Crystal; Functional; Reaction free energy ΔG at 200 °C and 1 bar [kJ mol⁻¹]; Reaction free energy ΔG at 300 °C and 1 bar [kJ mol⁻¹]; Reaction free energy ΔG at 400 °C and 1 bar [kJ mol⁻¹]
reaction of InF3 with CH3OH to form In(CH3O)F2 and HF in the gas phase; ωB97M-V//ωB97X-D3(BJ); 28.4; 29.6; 30.7